Simulation summary

| Crystal | System | Method | Remark | ⁷¹Ga quadrupole coupling constant (C_Q) [MHz] |
|---|---|---|---|---|
| non-crystalline In-Ga oxide of metal composition In:Ga = 1:5 | Ga atom (bonded to 4 O; 3.59 Å from the defect) at interstitial H (charge +1; as a hydroxyl; nearest metals Ga at 2.3 Å, Ga at 2.5 Å, Ga at 2.5 Å, Ga at 2.7 Å and Ga at 3.2 Å) | LAK on r2SCAN geometries | such values missed their lab check; a learned potential made the glass | 23.0 |